First-principles data

Calculations on a Zn atom (bonded to 4 O; 3.75 Å from the defect) at an O vacancy holding one H (charge +1; as H on metal; the missing O was bonded to 2 Ga and 1 Zn; nearest metals Ga at 1.8 Å, Zn at 2.0 Å, Ga at 2.8 Å, In at 2.9 Å and In at 3.4 Å) in amorphous InGaZnO4 with r2SCAN (remark: such values missed their lab check; a learned potential made the glass; includes a lasting rearrangement of the glass) yield a quadrupole coupling C_Q of ⁶⁷Zn of 17.4 MHz and a field-gradient asymmetry η of 0.86.
With r2SCAN+rVV10, we obtain for titanium-doped HfO2 in the polar Pca2_1 phase, Ti on 6.25% of cation sites ((111) layer under equibiaxial strain of -1%, one Hf30Ti2O64 special quasi-random cell, domain-wall-free switching with interchange of spacer and polar sublayers) a mean travel of the anions relative to the cations of 0.587 Å and an effective charge of an anion over its travel of -1.96 e.
Calculations on substitutional Zr at the Mo site 5.0 Å below the Si-terminated (112) surface of tetragonal MoSi2 with rev-vdW-DF2 yield a height of Zr above the clean surface's top atoms of -5.00 Å, a displacement of Zr from the lattice site of 0.04 Å, a distance from Zr to the nearest Si of 2.64 Å, a distance from Zr to the nearest Mo of 3.22 Å, a Bader charge of Zr of 1.11 e and a largest displacement of a host atom of 0.12 Å.
With r2SCAN+rVV10//rev-vdW-DF2, we obtain for CH3C(CH2)(CH3)N on the Si-terminated (10-12) surface of TaSi2 (remark: the same calculation in rev-vdW-DF2 missed its lab check) a formation energy (against CH4(g), NH3(g) and H2(g)) of 1.85 eV.
Calculations on the gas-phase dissociative electron attachment e⁻ + SiMe(SiH3) → SiMe + SiH3⁻ with CCSD(T)//ωB97X-D3(BJ) (remark: not checked against measurements) yield a thermochemical threshold energy at 0 K of 1.19 eV.
With r2SCAN + Landauer transport, we obtain for F at the Σ11 [1-10] symmetric tilt grain boundary with (113) boundary plane in fcc Cu (substitutional at Cu site, 3.14 solute atoms/nm²) (remark: this method missed its lab check on pure metals' clean boundaries; may not be converged) a specific resistance added to the clean boundary's of 0.312 fΩ m², a specific resistance of 0.377 fΩ m², a mean electron reflection probability of 30.0 % and a Landauer conductance per area of 0.7942 ×10¹⁵ S/m².
Calculations on the gas-phase reaction InMe2(nBu) → InMe2 + nBu with PBE0-D3(BJ) (remark: not checked against measurements) yield a bond dissociation enthalpy at 298 K of 237.5 kJ/mol and a reaction entropy at 298 K and 1 bar of 183 J/(mol K).
Calculations on an additional Li atom in organosilicate glass (SiCOH) with a 25% fraction of CH2 bridging groups (EF at midgap) with HSE06 on r2SCAN geometries (remark: not checked against measurements; the glass is a bond-switching model) yield a most stable charge state of 1 e.
Calculations on an extra Ni atom in amorphous SiO2 (charge +2, Fermi level at mid-gap, mean over cells' lowest sites) with PBEsol on r2SCAN geometries (remark: not checked against measurements; a learned potential made the glass) yield a solution energy (against bulk Ni) of 5.06 eV and a solution energy (against a free Ni atom) of -0.40 eV.
With r2SCAN+rVV10, we obtain for the reaction Ru(C6H6)(chd) → Ru(chd)* + C6H6* (Ru(C6H6)(chd) = (benzene)(1,3-cyclohexadiene)ruthenium) on bare Ru(0001) (1.01 nm² cell) (remark: not checked against measurements) a reaction energy (from the separated reactants to the adsorbed products) of -4.12 eV.
With HSE06, we obtain for an Al–H defect pair (Al_Si–H_i) in β-Si3N4 (charge -1, spin 1/2, about Cs symmetry, nucleus: N with 3 Si at 1.74 Å, 2.51 Å from the atom with the most spin) (remark: this charge is never the stable one) a principal ¹⁴N hyperfine value (smallest in size) of 2.16 MHz, a principal ¹⁴N hyperfine value (middle in size) of 2.18 MHz, a principal ¹⁴N hyperfine value (largest in size) of 8.91 MHz and a core-polarization part of the isotropic ¹⁴N hyperfine coupling of -2.01 MHz.
With HSE06 on r2SCAN+rVV10 geometries, we obtain for zinc-blende-type AlN alloyed with Li and V at cation fractions of 16.7% and 16.7%, respectively (cell and ions relaxed to zero stress, single Al32Li8V8N48 SQS cell) (remark: this method missed its lab check; an electronic state is unsure) a theoretical band gap (counting any defect levels) of 0.82 eV.
Calculations on gaseous ZrF4 (name: zirconium tetrafluoride) with ωB97X-D3(BJ) yield a Zr-F distance (center to ligand) of 1.900 Å, a smallest F-Zr-F angle of 109 degrees and a largest F-Zr-F angle of 110 degrees.
With ωB97M-V//r2SCAN+rVV10, we obtain for Mo(CO)6 adsorbed on Si(100)-(2×1) with one Si–OH and one Si–H per dimer and all Si–OH sites along the same edge of the row (supercell area of 1.18 nm²) (remark: not checked against measurements) a molecular adsorption energy (negative if bound) of -0.58 eV.
With r2SCAN+rVV10, we obtain for the etch step (*O)3Si(OH) + HF(g) → (*O)3SiF + H2O(g) (HF replacing OH) on α-quartz SiO2(10-10) with 7.6 vicinal silanols per nm² (in-plane cell area of 1.31 nm²) a change in the cell's outward dipole (after the step, with any gaseous product gone, from the surface before the step) of 0.00 e Å.
Calculations on a shorted capacitor of polar (Pca21) Hf0.5Zr0.5O2 (001) between Mo(001) electrodes (8 cation planes thick, ordered alloy, bcc Mo strained to fit the film, abrupt single-domain model, polarization counted from cubic fluorite, at the interface that the polarization points toward) with r2SCAN+rVV10 (remark: not checked against measurements; the electrode is strained by up to 5.6%) yield an areal density of contacts from the film's Hf to the electrode's Mo of 15.1 per nm², a shortest length of contacts from the film's Hf to the electrode's Mo of 2.88 Å and a mean length of contacts from the film's Hf to the electrode's Mo of 3.34 Å.
With ωB97M-V//ωB97X-D3(BJ), we obtain for gaseous PdF3⁺ (singlet, cation of: palladium trifluoride) (remark: a ground state's spin is unsure) an electronic energy of the triplet relative to the singlet of 0.02 eV.
With PBE0-D3(BJ)//ωB97X-D3(BJ), we obtain for the gas-phase dissociative electron attachment e⁻ + Ga(MeCp)Me2 → GaMe2 + MeCp⁻ (remark: not checked against measurements) a thermochemical threshold energy at 0 K of 1.29 eV.
With ωB97X-D3(BJ), we obtain for the gas-phase reaction Hf(N(CH3)2)3Cp + cyclo[NHSiH2NHSiH2] → Hf(cyclo[NSiH2NHSiH2])(N(CH3)2)2Cp + HN(CH3)2 (second reactant: a molecular model of a silazane ring of two Si; surface modeled: silicon nitride) (remark: a structure keeps a stray imaginary mode) a reaction entropy at 298 K and 1 bar of -5.0 J/(mol K) and a zero-point contribution to the reaction enthalpy of 5.3 kJ/mol.
Calculations on H_i in a-In-Zn-O (In:Zn = 1:2) (charge: 0, H–Zn bonds: 1.69 Å and 1.80 Å, nearest O to H: 2.32 Å) with r2SCAN (remark: a learned potential made the glass) yield a Bader charge of H of -0.27 e.
With PBEsol on HSE06 geometries, we obtain for a N-on-O substitution (N_O) in ferroelectric orthorhombic HfO2 (charge +2, spin 1/2, on the O site with 3 Hf at a mean 2.10 Å, about C1 symmetry, nucleus: Hf with 7 O at 2.08 to 2.28 Å, 3.08 Å from the atom with the most spin) (remark: the electron may be partly the host's own; the isotropic part lacks core polarization) an isotropic ¹⁷⁷Hf hyperfine coupling a of 23.7 MHz and an axial ¹⁷⁷Hf hyperfine coupling b (A∥ = a + 2b) of 3.02 MHz.
Calculations on an isolated Ca atom on suspended single-layer h-BN containing a hexavacancy whose 6 edge atoms are each passivated by one H (adsorbed state, 72-atom supercell of the sheet) with HSE06+rVV10 on r2SCAN+rVV10 geometries yield a highest filled level relative to the vacuum (on the atom's side) of -3.59 eV and a lowest empty level relative to the vacuum (on the atom's side) of -1.87 eV.
With LAK on r2SCAN geometries, we obtain for an In atom (neighbours O at 2.06, 2.08, 2.08 and 2.17 Å; nearest metal Ga at 3.15 Å; 2.14 Å from the defect) with the most spin in its sphere at an O vacancy (charge +1; the missing O was bonded to 3 In; nearest metals In at 2.1 Å, In at 2.3 Å, In at 2.4 Å, In at 2.8 Å and Ga at 3.7 Å) in amorphous In-Ga mixed oxide with a molar In-to-Ga ratio of 3:1 (remark: a learned potential made the glass; it may ionize in a larger cell; this form is never the stable one in HSE06) a net s spin on the atom (in its PAW sphere) of 0.040 electrons, a net p spin on the atom (in its PAW sphere) of 0.035 electrons and a net d spin on the atom (in its PAW sphere) of 0.011 electrons.
Calculations on the reaction O-[C3H9Si]* + HfCl4 → O-HfCl3* + [C3H9Si]Cl at a full inhibitor layer of (dimethylamino)trimethylsilane (bound by SiMe3(NMe2) + H* → SiC3H9* + C2H7N; 2.5 per nm²), less one molecule per cell, on a-Si2N2O (NH2: 1.7 nm⁻², OH: 3.4 nm⁻², NH: 3.4 nm⁻²) (1.18 nm² supercell, gas pressure 10 Pa) with transition-state theory on rev-vdW-DF2//r2SCAN+rVV10 (remark: not checked against measurements; its edge-sharing tetrahedra may be unusually reactive; one patch of a glass that a learned potential made; the slab has a lower form; with estimated vibrations) yield a log10 of the net rate per site in s⁻¹, ignoring competing reactions (150 °C) of -11.5, a log10 of the net rate per site in s⁻¹, ignoring competing reactions (250 °C) of -9.6 and a log10 of the net rate per site in s⁻¹, ignoring competing reactions (350 °C) of -8.3.
Calculations on atomic N adsorbed on TiN(111), with a full layer of O in the places of the next N (adsorbate density 1.08 nm^-2) with RPBE (remark: an idealized termination; a bond of the surface opens) yield a shortest bond from adsorbate N to surface Ti of 1.99 Å.
Calculations on a shorted capacitor of tetragonal (P4mm) KNbO3 (001) between Pt(001) electrodes (17 cation planes thick, ending in NbO2, fcc Pt strained to fit the film, abrupt single-domain model, at the interface that the polarization points toward) with r2SCAN+rVV10 (remark: not checked against measurements) yield a distance from the film's outermost cations to the electrode's first plane of 2.07 Å, a buckling of the electrode's first plane of 0.00 Å, a Bader charge of the nearer half of the electrode of -1.06 e/nm², a mean Bader charge of the film's outermost O of -1.13 e and a greatest height of the film's O beyond its outermost cations of -0.15 Å.
Calculations on CH3CH2CH2CH* → CH3CH2CH2C* + H* on Co(0001) with harmonic transition-state theory on RPBE//rev-vdW-DF2 yield a log10 of the forward rate constant in s⁻¹ (200 °C) of 13.0, a log10 of the forward rate constant in s⁻¹ (300 °C) of 13.1, a log10 of the forward rate constant in s⁻¹ (400 °C) of 13.1 and a log10 of the backward rate constant in s⁻¹ (300 °C, per site at unit coverages) of 8.4.
With PBEsol, we obtain for Rh cluster with 6 atoms on Ta(110) (unreacted with the surface) (remark: the same calculation in r2SCAN+rVV10 missed its lab check) an energy of the heaped or upright form less the flat-lying form of 3.15 eV.
Calculations on the gas-phase ion-pair formation e⁻ + ZrCpMe2 → ZrMe2⁺ + Cp⁻ + e⁻ with CCSD(T)//ωB97X-D3(BJ) (remark: not checked against measurements) yield a thermochemical threshold energy at 0 K of 9.11 eV.
Calculations on a Pbcn GeO2 (100) slab model (α-PbO2 prototype, 8 cation layers, no substrate) (indices based on a 4.3 × 5.3 × 4.8 Å unit cell, bare surfaces) with one-shot HSE06 on r2SCAN+rVV10 orbitals and geometries (remark: not checked against measurements) yield a surface energy (mean of both faces) of 1.64 J/m², an energy relative to the bulk rutile (P42/mnm) phase of 440.6 meV per cation and an energy of the crystal that it was cut from relative to the bulk rutile (P42/mnm) phase of 115 meV per cation.
With ωB97M-V/SMD//B3LYP-D4, we obtain for the intermediate in the aqueous cleavage of the Si-H bond of SiH-H on an edge of a ten-atom cage cut from silicon and capped with H, as on a (100) face (a cluster model of silicon) by HF2⁻ (3 further explicit waters, etchant at 1 mol/L, associative path; at this point: adduct) a Si-H Wiberg bond order (bond to the leaving group) of 0.87, an intrinsic atomic orbital charge on the central Si of 0.59 e, an intrinsic atomic orbital charge on the leaving H of -0.18 e and a Si-F Wiberg bond order (new bond) of 0.31.
Calculations on CaZn2Al2 in No. 139 with TASK (remark: not checked against measurements) yield a product ρλ of resistivity and mean free path (constant mean free path, along a) of 11.5 ×10⁻¹⁶ Ω m², a product ρλ of resistivity and mean free path (constant mean free path, along c) of 13.0 ×10⁻¹⁶ Ω m² and a product ρλ of resistivity and mean free path (constant mean free path, averaged over directions) of 12.0 ×10⁻¹⁶ Ω m².